When MoO2Cl2 adsorbed on a full inhibitor layer of trimethoxy(propyl)silane (bound by Si(nPr)(OMe)3 + H* → SiC5H13O2* + CH4O; 2.8 per nm²), less one molecule per cell, on a-SiO2 with a surface OH coverage of 4.1 per nm² (1.45 nm² supercell) is calculated with transition-state theory on rev-vdW-DF2//r²SCAN+rVV10 (remark: not checked against measurements; one patch of a glass that a learned potential made; the slab has a lower form; with estimated vibrations), the Arrhenius Ea for molecular desorption at 400 °C is 0.65 eV, the log10 of the rate constant for non-dissociative desorption in s⁻¹ at 250 °C is 11.3 and the log10 of the rate constant for non-dissociative desorption in s⁻¹ at 400 °C is 12.7. We ran RPBE on r²SCAN geometries on one impact of a neutral 4 eV Xe atom on clean Pt(111) (polar angle of incidence 45°, impact parameters of 1.84 Å and 1.91 Å with respect to two first-layer Pt atoms, surface temperature 0 K, evaluated when the force on the projectile peaks) (remark: not checked against measurements; one trajectory, not a mean) and found that its potential energy relative to the slab at rest and the projectile at infinity is 2.14 eV. We ran optB88-vdW//rev-vdW-DF2 on cleavage of the bond between Al and the N(CH3)2 ligand in Al(N(CH3)2)Br* yielding AlBr* and N(CH3)2* on Al-terminated γ-TiAl(110) (remark: the same calculation in rev-vdW-DF2 missed its lab check) and found that its energy barrier for the surface reaction from the adsorbed initial state is 0.91 eV. We ran PBE0-D3(BJ)//ωB97X-D3(BJ) on the gas-phase ion-pair formation e⁻ + S(OH)(OiPr) → S(OH)⁻ + OiPr⁺ (rearranged) + e⁻ (remark: not checked against measurements) and found that its thermodynamic threshold energy at 0 K is 6.87 eV.